DFT results

Ru(cyclo[CH2CHCHCHCHCH]) adsorbed on Al-terminated RuAl(100); rev-vdW-DF2; q_Bader(ads) -1.81 e; work function change upon adsorption at one adsorbate per 1.07 nm² 0.14 eV; ω_max of the adsorbate (harmonic) 3111 cm^-1
carbon adatom on the (0001) face of Ti₅Si₃ with both silicon and titanium in the terminating layer; rev-vdW-DF2 (remark: the program warned about an electronic state); q_Bader(ads) -1.95 e; work function change upon adsorption at one adsorbate per 1.44 nm² -0.08 eV; ω_max of the adsorbate (harmonic) 726 cm^-1
SiH₂I₂ adsorbed on (112)-oriented, Si-terminated tetragonal MoSi₂ after prior adsorption of 12.1 O atoms/nm², simulation cell of 1.24 nm² in the surface plane; rev-vdW-DF2 (remark: the surface itself rearranges; the layer has a lower arrangement that the search missed; may include a further rebuilding of the surface); q_Bader(ads) 0.21 e; adsorption-induced work function change -0.74 eV; ω_max of the adsorbate (harmonic) 2202 cm^-1
SiH₂Cl₂ on low-cristobalite SiO₂(101) with OSiMe3 and OH densities of 2.4 and 2.4 per nm², respectively, associative (non-dissociative) adsorption at 0.61 nm⁻²; r2SCAN+rVV10 (remark: distant slab atoms move, so it may depend on the cell's size; one of several forms of this termination); total Bader charge summed over the adsorbate atoms, net of nuclear charge 0.00 e; VL shift upon adsorption 0.23 eV
HCl on fluorinated bixbyite In₂O₃(111) (10.1 F/nm²), associative (non-dissociative) adsorption at 0.56 nm⁻²; r2SCAN+rVV10 (remark: one of several forms of this termination; at best metastable, as a reacted form is lower in r2SCAN+rVV10); total Bader charge summed over the adsorbate atoms, net of nuclear charge 0.04 e; VL shift upon adsorption -0.10 eV
Ru(CH3C(CH)CHC(CH2)CH3) adsorbed on Ru(0001); rev-vdW-DF2; q_Bader(ads) -0.52 e; work function change upon adsorption at one adsorbate per 1.02 nm² -1.10 eV; ω_max of the adsorbate (harmonic) 3068 cm^-1
CH₃C/NiAl(110) with mixed Al/Ni termination; rev-vdW-DF2; q_Bader(ads) -1.30 e; work function change upon adsorption at one adsorbate per 0.94 nm² -0.25 eV; ω_max of the adsorbate (harmonic) 2958 cm^-1
di-sec-butylamine adsorbed on bare Cu(111), associative (non-dissociative) adsorption at 0.67 nm⁻²; r2SCAN+rVV10; total Bader charge summed over the adsorbate atoms, net of nuclear charge 0.04 e; work function change upon adsorption -1.05 eV
SiH₄ on hydroxylated wurtzite ZnO(0001) (5.6 bridging OH/nm²), associative (non-dissociative) adsorption at 0.92 nm⁻²; r2SCAN+rVV10 (remark: the slab has an unscreened polarization field; at best metastable, as a reacted form is lower in r2SCAN+rVV10; a bond of the surface opens); total Bader charge summed over the adsorbate atoms, net of nuclear charge 0.22 e; VL shift upon adsorption 0.97 eV
N₂H₄ adsorbed on monolayer MoS₂ (freestanding), associative (non-dissociative) adsorption at 0.72 nm⁻²; r2SCAN+rVV10; total Bader charge summed over the adsorbate atoms, net of nuclear charge 0.03 e; VL shift upon adsorption -0.33 eV
InMe3 adsorbed on hydroxylated monoclinic HfO2(-111), with 2.3 terminal OH and 2.3 bridging OH per nm², coverage 0.76 per nm², intact; r2SCAN+rVV10; total Bader charge summed over the adsorbate atoms, net of nuclear charge 0.07 e; VL shift upon adsorption -0.24 eV
Ti(OMe)4 adsorbed on bare Ge(100), with buckled dimers (p(2×2)), associative (non-dissociative) adsorption at 0.78 nm⁻²; r2SCAN+rVV10; total Bader charge summed over the adsorbate atoms, net of nuclear charge -0.10 e; VL shift upon adsorption -0.94 eV
COOH/C54-TiSi₂(111) (Si-terminated); rev-vdW-DF2; q_Bader(ads) -0.87 e; work function change upon adsorption at one adsorbate per 1.36 nm² 0.07 eV; ω_max of the adsorbate (harmonic) 3580 cm^-1
trisilylamine adsorbed on bare MgO(100), associative (non-dissociative) adsorption at 0.71 nm⁻²; r2SCAN+rVV10 (remark: at best metastable, as a reacted form is lower in r2SCAN+rVV10); total Bader charge summed over the adsorbate atoms, net of nuclear charge -0.12 e; VL shift upon adsorption 0.49 eV
atomic Cu adsorbed on Al-terminated θ-CuAl2(001) precovered with 21.9 Cu per nm², simulation cell of 1.46 nm² in the surface plane; rev-vdW-DF2 (remark: the surface itself rearranges; the layer rearranges into a lower form than its reference; the layer has a lower arrangement that the search missed; the layer is metastable); q_Bader(ads) -0.15 e; adsorption-induced work function change 0.03 eV; ω_max of the adsorbate (harmonic) 155 cm^-1
HCOO adsorbed on Rh(111) precovered with 6.0 Cl per nm², 1.01 nm² cell; rev-vdW-DF2; q_Bader(ads) -0.49 e; adsorption-induced work function change -0.10 eV; ω_max of the adsorbate (harmonic) 2952 cm^-1
atomic F adsorbed on Ir(211) precovered with 16.4 B per nm², 1.09 nm² cell; rev-vdW-DF2; q_Bader(ads) -0.83 e; adsorption-induced work function change 0.01 eV; ω_max of the adsorbate (harmonic) 708 cm^-1
BO adsorbed on the (110) facet of Mo₃Si with Si as the terminating layer; rev-vdW-DF2; q_Bader(ads) -1.03 e; work function change upon adsorption at one adsorbate per 1.35 nm² 0.19 eV; ω_max of the adsorbate (harmonic) 1213 cm^-1
hexafluorobutadiene adsorbed on hydroxylated anatase TiO2(001), with 4.7 terminal OH per nm², associative (non-dissociative) adsorption at 0.78 nm⁻²; r2SCAN+rVV10 (remark: the real surface's reconstruction is left out); total Bader charge summed over the adsorbate atoms, net of nuclear charge -0.02 e; VL shift upon adsorption -0.21 eV
ZrCl₄ adsorbed on the clean Cu₂O(111) surface, associative (non-dissociative) adsorption at 0.81 nm⁻²; r2SCAN+rVV10 (remark: partly dissociated, with a bond stretched by over 18%; the gap nearly closes, so it's sensitive to the cell and method; a bond of the surface opens); total Bader charge summed over the adsorbate atoms, net of nuclear charge 0.01 e; VL shift upon adsorption 1.22 eV
MoOCl4 adsorbed on Mo(110) precovered with 10.7 Si per nm², 1.12 nm² cell; rev-vdW-DF2 (remark: the surface itself rearranges; an adsorbed state may be short-lived; it may split as it lands; a ligand has nearly left the adsorbed molecule); q_Bader(ads) -1.56 e; adsorption-induced work function change 0.48 eV; ω_max of the adsorbate (harmonic) 699 cm^-1
Si(100)-(2×1) with one H on each dimer atom and adsorbed SiCl₂, associative (non-dissociative) adsorption at 0.85 nm⁻²; r2SCAN+rVV10 (remark: at best metastable, as a reacted form is lower in r2SCAN+rVV10); total Bader charge summed over the adsorbate atoms, net of nuclear charge -0.09 e; VL shift upon adsorption 0.39 eV
Hf(NEtMe)4 adsorbed on Si0.5Ge0.5(100)-(2×1), with one H on each dimer atom, coverage 0.41 per nm², intact; r2SCAN+rVV10 (remark: one random arrangement of the alloy); total Bader charge summed over the adsorbate atoms, net of nuclear charge -0.01 e; VL shift upon adsorption -0.13 eV
adsorption structure of C₂H₂ on bare, non-hydroxylated α-Al₂O₃(0001), associative (non-dissociative) adsorption at 0.73 nm⁻²; r2SCAN+rVV10 (remark: some Bader basins are ill defined); total Bader charge summed over the adsorbate atoms, net of nuclear charge -0.22 e